HSE06 on r2SCAN geometries run on SiC (space group F4̄3m), coherent (111) twin boundary, rotation twin, repeat distance 35 Å along the normal (remark: not checked against measurements) finished: theoretical band gap of the unfaulted crystal = 2.226 eV
HSE06 on r2SCAN geometries run on InP (space group F4̄3m), extrinsic SF on (111), periodic images 55 Å apart finished: theoretical band gap of the unfaulted crystal = 1.350 eV